Calculated properties

With r2SCAN meta-GGA, we obtain for an O vacancy with added H and F near the interface of monoclinic HfO2(001) on amorphous SiO2 (0.2 Å from interface 1 in m-HfO2) (remark: one site in one model; a metastable level in HSE06; the same calculation in HSE06 missed its lab check) a transition level above valence band of monoclinic HfO2 (+1/0) of 0.85 eV.